Simulation summary

Calculations on Zr3NiO (Cmcm) (+1% biaxial strain in the (001) plane) with PBEsol+DMFT yield a largest paramagnetic-state d-shell local moment at long times of 0.055 μ_B, a maximum equal-time d-shell moment of 1.060 μ_B and a quasi-particle mass in units of the bare band mass of 1.059.
Calculations on B2 NiAl (Pm-3m) with PBEsol+DMFT yield a largest paramagnetic-state d-shell local moment at long times of 0.050 μ_B, a maximum equal-time d-shell moment of 0.930 μ_B and a quasi-particle mass in units of the bare band mass of 1.158.
With PBEsol+DMFT, we obtain for V2Ir3Al (P4/mmm) a largest paramagnetic-state d-shell local moment at long times of 0.310 μ_B, a maximum equal-time d-shell moment of 1.864 μ_B and a quasi-particle mass in units of the bare band mass of 1.260.
Calculations on LaRuC₂ (Amm2) (on the lattice of LaCoC2) with PBEsol+DMFT yield a largest paramagnetic-state d-shell local moment at long times of 0.060 μ_B, a maximum equal-time d-shell moment of 1.520 μ_B and a quasi-particle mass in units of the bare band mass of 1.075.
With PBEsol+DMFT, we obtain for Sr₂CuCoSi₂ (P4̄m2) a largest paramagnetic-state d-shell local moment at long times of 0.381 μ_B, a maximum equal-time d-shell moment of 1.421 μ_B and a quasi-particle mass in units of the bare band mass of 1.325.
Calculations on CuPtF₆ (R3̄) (-2% uniaxial strain along [0001]) with PBEsol+DMFT yield a largest paramagnetic-state d-shell local moment at long times of 0.950 μ_B and a maximum equal-time d-shell moment of 0.985 μ_B.
With PBEsol+DMFT, we obtain for BaCaNi₂Si₂ (P4mm) a largest paramagnetic-state d-shell local moment at long times of 0.061 μ_B, a maximum equal-time d-shell moment of 0.969 μ_B and a quasi-particle mass in units of the bare band mass of 1.110.
Calculations on hexagonal niobium diboride with PBEsol+DMFT yield a largest paramagnetic-state d-shell local moment at long times of 0.095 μ_B, a maximum equal-time d-shell moment of 1.677 μ_B and a quasi-particle mass in units of the bare band mass of 1.063.
With PBEsol+DMFT, we obtain for ZrTiFe₄ (F4̄3m) a largest paramagnetic-state d-shell local moment at long times of 0.944 μ_B, a maximum equal-time d-shell moment of 2.039 μ_B and a quasi-particle mass in units of the bare band mass of 2.142.
With PBEsol+DMFT, we obtain for NiAuAl2 (P3m1) a largest paramagnetic-state d-shell local moment at long times of 0.078 μ_B, a maximum equal-time d-shell moment of 0.959 μ_B and a quasi-particle mass in units of the bare band mass of 1.227.
With PBEsol+DMFT, we obtain for CuBSe₂ (C2/m) a largest paramagnetic-state d-shell local moment at long times of 0.014 μ_B, a maximum equal-time d-shell moment of 0.435 μ_B and a quasi-particle mass in units of the bare band mass of 1.007.
Calculations on Ti2SiGe (Pmmm) with PBEsol+DMFT yield a largest paramagnetic-state d-shell local moment at long times of 0.126 μ_B, a maximum equal-time d-shell moment of 1.612 μ_B and a quasi-particle mass in units of the bare band mass of 1.155.
With PBEsol+DMFT, we obtain for Co₄AlIn₂Ge (Pmmm) a largest paramagnetic-state d-shell local moment at long times of 0.393 μ_B, a maximum equal-time d-shell moment of 1.398 μ_B and a quasi-particle mass in units of the bare band mass of 1.735.
With PBEsol+DMFT, we obtain for PdCoO₂ delafossite a largest paramagnetic-state d-shell local moment at long times of 0.061 μ_B, a maximum equal-time d-shell moment of 1.030 μ_B and a quasi-particle mass in units of the bare band mass of 1.226.
With PBEsol+DMFT, we obtain for Ti₃Mo₃Au₂ (R32) a largest paramagnetic-state d-shell local moment at long times of 0.184 μ_B, a maximum equal-time d-shell moment of 1.802 μ_B and a quasi-particle mass in units of the bare band mass of 1.173.
Calculations on Ni₇Au (Fm3̄m) with PBEsol+DMFT yield a largest paramagnetic-state d-shell local moment at long times of 0.410 μ_B, a maximum equal-time d-shell moment of 1.043 μ_B and a quasi-particle mass in units of the bare band mass of 2.550.
Calculations on CdCu₂O₃ (Pmmn) with PBEsol+DMFT yield a largest paramagnetic-state d-shell local moment at long times of 0.825 μ_B and a maximum equal-time d-shell moment of 0.933 μ_B.
With PBEsol+DMFT, we obtain for RhPt₅ (P4/mmm) a largest paramagnetic-state d-shell local moment at long times of 0.252 μ_B, a maximum equal-time d-shell moment of 1.288 μ_B and a quasi-particle mass in units of the bare band mass of 1.068.
Calculations on Al2CrN3 (C2/m) (on the lattice of Sc2CrN3) with PBEsol+DMFT yield a largest paramagnetic-state d-shell local moment at long times of 2.979 μ_B and a maximum equal-time d-shell moment of 3.158 μ_B.
With PBEsol+DMFT, we obtain for VRu₃ (P6₃/mmc) a largest paramagnetic-state d-shell local moment at long times of 0.268 μ_B, a maximum equal-time d-shell moment of 1.858 μ_B and a quasi-particle mass in units of the bare band mass of 1.227.
Calculations on Ti2CSb (P63/mmc) with PBEsol+DMFT yield a largest paramagnetic-state d-shell local moment at long times of 0.109 μ_B, a maximum equal-time d-shell moment of 1.583 μ_B and a quasi-particle mass in units of the bare band mass of 1.119.
Calculations on iron chromium sulfide (C2/m) with PBEsol+DMFT yield a largest paramagnetic-state d-shell local moment at long times of 0.822 μ_B, a maximum equal-time d-shell moment of 2.133 μ_B and a quasi-particle mass in units of the bare band mass of 1.879.
With PBEsol+DMFT, we obtain for AuNiP (P4/nmm) a largest paramagnetic-state d-shell local moment at long times of 0.065 μ_B, a maximum equal-time d-shell moment of 0.996 μ_B and a quasi-particle mass in units of the bare band mass of 1.153.
With PBEsol+DMFT, we obtain for Ni₄PtAl₅ (P4/mmm) a largest paramagnetic-state d-shell local moment at long times of 0.048 μ_B, a maximum equal-time d-shell moment of 0.938 μ_B and a quasi-particle mass in units of the bare band mass of 1.121.
With PBEsol+DMFT, we obtain for MoW₃ (Immm) a largest paramagnetic-state d-shell local moment at long times of 0.056 μ_B, a maximum equal-time d-shell moment of 1.714 μ_B and a quasi-particle mass in units of the bare band mass of 1.027.
With PBEsol+DMFT, we obtain for Na₂Rh (Fm3̄m) a largest paramagnetic-state d-shell local moment at long times of 0.965 μ_B and a maximum equal-time d-shell moment of 1.056 μ_B.
Calculations on LuCo₂Ge₂ (I4/mmm) with PBEsol+DMFT yield a largest paramagnetic-state d-shell local moment at long times of 0.164 μ_B, a maximum equal-time d-shell moment of 1.400 μ_B and a quasi-particle mass in units of the bare band mass of 1.319.
With PBEsol+DMFT, we obtain for Hf5VPd4 (Cmmm) a largest paramagnetic-state d-shell local moment at long times of 1.778 μ_B and a maximum equal-time d-shell moment of 2.495 μ_B.
With PBEsol+DMFT, we obtain for Mo₃WO₆ (R3) a largest paramagnetic-state d-shell local moment at long times of 0.020 μ_B, a maximum equal-time d-shell moment of 1.628 μ_B and a quasi-particle mass in units of the bare band mass of 1.101.
Calculations on NaVTe3 (C2221) with PBEsol+DMFT yield a largest paramagnetic-state d-shell local moment at long times of 0.348 μ_B, a maximum equal-time d-shell moment of 1.990 μ_B and a quasi-particle mass in units of the bare band mass of 1.335.
With PBEsol+DMFT, we obtain for Cu₂VTe₄ (P4̄2m) a largest paramagnetic-state d-shell local moment at long times of 0.089 μ_B, a maximum equal-time d-shell moment of 1.867 μ_B and a quasi-particle mass in units of the bare band mass of 1.030.
Calculations on Ti₃MnFe₂ (P4/mmm) with PBEsol+DMFT yield a largest paramagnetic-state d-shell local moment at long times of 0.508 μ_B, a maximum equal-time d-shell moment of 1.958 μ_B and a quasi-particle mass in units of the bare band mass of 1.453.